DFT results

TiWSi4 [Amm2] | PBE | crystallographic density D$_x$: 6.719 g cm⁻³ | nearest-neighbor distance averaged over all atoms: 2.570 Å | lattice parameter along the a axis: 3.895 Å | b: 3.382 Å | lattice parameter c: 12.91 Å | W-site bond length averaged over the 10 nearest neighbours: 2.638 Å